According to GGA-PBEsol, CsN2 [I4/mmm] has a V/N of 24.8 Å3/atom. In the lab, unstrained LiF (Fm-3m) shows a band gap of 14.2 eV (single crystal, direct). According to GW (G0W0 from PBEsol), rock-salt LiF (uniaxial [001] strain of +1%) has a calculated direct band gap of 13.48 eV.